Simulation summary

With DFT (r2SCAN), we obtain for a Zn atom (bonded to 4 O; 3.90 Å from the defect) at an O vacancy with one H 3.9 Å away (charge -1; as H on metal; the missing O was bonded to 1 Ga and 3 Zn; the metals nearest to the vacant site are Ga at 1.6 Å, Zn at 1.6 Å, Ga at 2.0 Å, Ga at 3.2 Å and Ga at 3.3 Å) in amorphous multicomponent oxide with In, Ga and Zn cations in a mole ratio of 1:3:2 (remark: not checked against measurements; a learned potential made the glass; it may ionize in a larger cell; metals trap two of the electrons, and in HSE06 such forms are almost never as stable as charge +1; without the cell's charged background, about 0.2 eV higher per unit of positive charge; with the core hole its sign may differ) an initial-state contribution to the Zn 1s binding energy shift from the average over Zn atoms in the defect-free film of -0.12 eV and a Zn 1s binding energy shift without final-state effects, relative to the same atom in the absence of the defect of 0.13 eV.
With r2SCAN+rVV10, we obtain for a bilayer of BiTeCl (Te-Bi-Cl from the bottom) sliding from AbC AbC to AbC BcA stacking (sites lettered from the bottom, anions in capitals) an in-plane lattice constant held at the single-layer value of 4.247 Å.